First-principles data

Formula; Symmetry; Theory; Calculated direct gap E_g^dir [eV]
orthorhombic Zn3Cs2S4; Ibam; HSE; 3.99